Computed values

Lu2TeO6 (P-31c)
functional: GGA-PBE
total magnetic moment per atom: 0.00 μ_B/atom

CsCr$_{2}$Cl$_{3}$F$_{3}$ (P$\bar{1}$, #2)
functional: r2SCAN+U+rVV10
remark: the magnetic order is undecided
total magnetic moment per atom: 0.78 μ_B/atom

ordered W$_{0.5}$Mo$_{0.5}$O$_{3}$ (R3, #146)
functional: r²SCAN
total magnetic moment per atom: 0.00 μ_B/atom

barium titanate (BaTiO$_{3}$) (P4$_{1}$, #76)
functional: r²SCAN
total magnetic moment per atom: 0.00 μ_B/atom

Y$_{2}$Ni$_{2}$Sn (Immm, #71)
functional: GGA-PBE
total magnetic moment per atom: 0.00 μ_B/atom

Ba$_{3}$Pt$_{2}$AuAs$_{3}$ (P$\bar{6}$2m, #189)
functional: r²SCAN
total magnetic moment per atom: 0.00 μ_B/atom

NdYSnS (I4$_{1}$md, #109)
functional: r2SCAN+rVV10
remark: 4f moments left out
total magnetic moment per atom: 0.00 μ_B/atom

CsBiSiS$_{4}$ (P2$_{1}$/c, #14)
functional: r2SCAN+rVV10
total magnetic moment per atom: 0.00 μ_B/atom

NaF$_{2}$ (Immm, #71)
functional: r2SCAN+rVV10
total magnetic moment per atom: 0.00 μ_B/atom

ScSeBr (P3m1, #156)
functional: r2SCAN+rVV10
total magnetic moment per atom: 0.00 μ_B/atom

CdMnS$_{2}$ (P3m1, #156)
functional: r²SCAN
total magnetic moment per atom: 0.00 μ_B/atom

ThCo$_{2}$ (P6/mmm, #191)
functional: r²SCAN
total magnetic moment per atom: 0.00 μ_B/atom

MnRuO$_{3}$ (R$\bar{3}$, #148)
functional: HSE
total magnetic moment per atom: 0.60 μ_B/atom

Si(SeO3)2 (P21/c)
functional: GGA-PBE
total magnetic moment per atom: 0.00 μ_B/atom

Sr$_{2}$Fe$_{3}$O$_{3}$Se$_{2}$ (Pbam, #55)
functional: r²SCAN
total magnetic moment per atom: 0.00 μ_B/atom

thallium tetrafluoroaluminate (TlAlF$_{4}$) (P4/mmm, #123)
functional: r2SCAN+rVV10
total magnetic moment per atom: 0.00 μ_B/atom

MnScTiO$_{4}$ (Cmc2$_{1}$, #36)
functional: r2SCAN+U
total magnetic moment per atom: 0.00 μ_B/atom

TiTa$_{3}$Nb$_{3}$Mo (Pmm2, #25)
functional: r2SCAN+rVV10
total magnetic moment per atom: 0.00 μ_B/atom

Heusler Ni$_{2}$VAl
functional: r²SCAN
total magnetic moment per atom: 0.00 μ_B/atom

NaW$_{2}$O$_{6}$ (Immm, #71)
functional: r2SCAN+U
remark: the magnetic order is undecided
total magnetic moment per atom: 0.03 μ_B/atom

Li$_{4}$BiSe$_{2}$I$_{3}$ (P$\bar{3}$m1, #164)
functional: r2SCAN+D4
total magnetic moment per atom: 0.00 μ_B/atom

PbMo6S8 (R-3)
functional: GGA-PBE
total magnetic moment per atom: 0.00 μ_B/atom

Cs$_{2}$Hf$_{2}$O$_{5}$ (C2/m, #12)
functional: HSE
total magnetic moment per atom: 0.00 μ_B/atom

Cs$_{2}$AuSbCl$_{6}$ (Fm$\bar{3}$m, #225)
functional: r2SCAN+rVV10
total magnetic moment per atom: 0.00 μ_B/atom

TiCCl4F4 (P-1)
functional: r2SCAN+D4
total magnetic moment per atom: 0.00 μ_B/atom

SrPtO$_{3}$ (Cmcm, #63)
functional: vdW-DF3-opt2
total magnetic moment per atom: 0.00 μ_B/atom

orthorhombic Ca$_{5}$Sb$_{3}$
functional: r2SCAN+rVV10
remark: the magnetic order is undecided
total magnetic moment per atom: 0.12 μ_B/atom

Co2O3 (Pbcn)
functional: r2SCAN+U
total magnetic moment per atom: 0.00 μ_B/atom

Mn$_{3}$Sb$_{2}$ (Ibam, #72)
functional: r²SCAN
total magnetic moment per atom: 1.00 μ_B/atom

PdSiO$_{2}$F$_{2}$ (Cmcm, #63)
functional: r2SCAN+rVV10
total magnetic moment per atom: 0.00 μ_B/atom

Cr$_{7}$B$_{10}$ (Cmmm, #65)
functional: r²SCAN
total magnetic moment per atom: 0.01 μ_B/atom

W$_{2}$Ni$_{3}$B (P6$_{3}$/mmc, #194)
functional: r²SCAN
total magnetic moment per atom: 0.25 μ_B/atom